Calculated properties

Task: estimate the rVV10 result for C14H8Te2 (No. 14).
Answer: formation energy from the elements 0.06 eV atom⁻¹

Q: What does rev-vdW-DF2 give for ScTe3 (No. 63)?
A: The formation energy from the elements is -0.72 eV atom⁻¹.

Q: What does SevenNet-l3i5 (machine-learned potential) give for HfTa2SiC4 (No. 160)?
A: The formation energy from the elements is -0.35 eV atom⁻¹.

Q: What does MS1 give for ReCo3 (No. 194) (remark: doubtful)?
A: The formation energy from the elements is 0.02 eV atom⁻¹.

Q: What does DFT (PBEsol) give for SnZn5Se5Te (No. 156)?
A: The formation energy from the elements is -0.38 eV atom⁻¹.

Task: estimate the PBEsol+D3(BJ) result for CaS2C2O6Br6 (No. 148) (remark: doubtful: it includes the strain energy of another functional's geometry).
Answer: formation energy from the elements -1.09 eV atom⁻¹

Task: estimate the PET-OMat-S (machine-learned potential) result for PbGeAs2 (P-4m2).
Answer: formation energy from the elements 0.16 eV atom⁻¹

Q: What does RPA@r²SCAN give for MgInGaSiO6 (No. 146)?
A: The formation energy from the elements is -2.47 eV atom⁻¹.